formula, symmetry, case, method, remark, defect formation energy [eV]
MgBaO2, #152, "Va_O^{×}, 36-atom simulation cell, with respect to the elemental phases", hybrid DFT (HSE06), doubtful: it includes the strain energy of another functional's geometry, 6.0